First-principles data

alpha-quartz SiO2 [P3221], C on Si's site next to F on O's site, in its lowest form at each charge | hybrid DFT (HSE06) (remark: depends on the cell's size; its two charges lie on unlike sites or axes; not checked against measurements) | pressure coefficient of the (0/-1) charge transition level with respect to the valence band edge: -218 meV/GPa | pressure dependence of the (0/-1) level depth below EC, d(EC − ET)/dP: 323 meV/GPa